Computed values

| compound | space group | functional | remark | top optical phonon [cm-1] |
|---|---|---|---|---|
| YRuAl | P-6m2 | PET-OMAD-S (machine-learned potential) | without LO-TO splitting | 342 |